formula & space group & case & theory & remark & result \\
\hline
gallium nitride & #186 & Se on N's site at the threading mixed (a+c) dislocation, Burgers vector 1/3⟨11-23⟩, line along [0001], glide plane (1-100), lowest core structure found, one defect per 10.4 Å of line & r2SCAN meta-GGA & not checked against measurements & core-site defect level (+2/+1) above bulk E$_{v}$ 0.55 eV; core-site defect level (+1/0) above bulk E$_{v}$ 1.05 eV; core-site defect level (0/-1) above bulk E$_{v}$ 1.69 eV \\
silicon carbide & #216 & Cu on Si's site at the C core of the 90° Shockley partial, Burgers vector 1/6⟨112⟩, line along ⟨110⟩, glide plane (111), core structure: glide set, with the double-period reconstruction, one defect per 12.3 Å of line & r2SCAN meta-GGA & not checked against measurements & core-site defect level (0/-1) above bulk E$_{v}$ 0.94 eV; (+1/0) transition level above the bulk valence band maximum for the defect in bulk material 0.08 eV; (0/-1) transition level above the bulk valence band maximum for the defect in bulk material 1.10 eV; (-1/-2) transition level above the bulk valence band maximum for the defect in bulk material 1.68 eV \\
CdTe & F-43m & interstitial H at the Cd core of the 30° Shockley partial, Burgers vector 1/6⟨112⟩, line along ⟨110⟩, glide plane (111), core structure: glide set, unreconstructed, one defect per 18.5 Å of line & r2SCAN meta-GGA & not checked against measurements & (+1/-1) transition level above the bulk valence band maximum for the defect in bulk material 1.01 eV \\
gallium arsenide & #216 & Cr on Ga's site at the perfect screw dislocation, Burgers vector 1/2⟨110⟩, line along ⟨110⟩, core structure: glide set, reconstructed with a double period, one defect per 16.0 Å of line & r2SCAN meta-GGA & not checked against measurements & core-site defect level (0/-1) above bulk E$_{v}$ 0.38 eV; (+1/0) transition level above the bulk valence band maximum for the defect in bulk material 0.17 eV; (0/-1) transition level above the bulk valence band maximum for the defect in bulk material 0.65 eV \\
BAs & F-43m & Fe on B's site at the As core of the 30° Shockley partial, Burgers vector 1/6⟨112⟩, line along ⟨110⟩, glide plane (111), core structure: glide set, with its core atoms paired along the line, one defect per 13.5 Å of line & r2SCAN meta-GGA & not checked against measurements & (+1/0) transition level above the bulk valence band maximum for the defect in bulk material 0.34 eV; (0/-1) transition level above the bulk valence band maximum for the defect in bulk material 0.47 eV; (-1/-2) transition level above the bulk valence band maximum for the defect in bulk material 1.37 eV \\
zinc oxide & #186 & As on O's site at the threading edge (a-type) dislocation, Burgers vector 1/3⟨11-20⟩, line along [0001], glide plane (1-100), core structure: 8 ring, one defect per 10.4 Å of line & HSE06 on r2SCAN geometries & not checked against measurements & core-site defect level (+1/-1) above bulk E$_{v}$ 2.02 eV \\
aluminum nitride & #186 & interstitial Li at the threading mixed (a+c) dislocation, Burgers vector 1/3⟨11-23⟩, line along [0001], glide plane (1-100), lowest core structure found, one defect per 10.0 Å of line & r2SCAN meta-GGA & not checked against measurements & core-site defect level (+1/0) above bulk E$_{v}$ 1.89 eV; core-site defect level (0/-1) above bulk E$_{v}$ 2.39 eV \\
indium phosphide & #216 & Cd on In's site at the In core of the 30° Shockley partial, Burgers vector 1/6⟨112⟩, line along ⟨110⟩, glide plane (111), core structure: glide set, with its core atoms paired along the line, one defect per 16.7 Å of line & HSE06 on r2SCAN geometries & not checked against measurements; includes the potential of a charged line, which depends on the cell & core-site defect level (+1/-1) above bulk E$_{v}$ 1.26 eV \\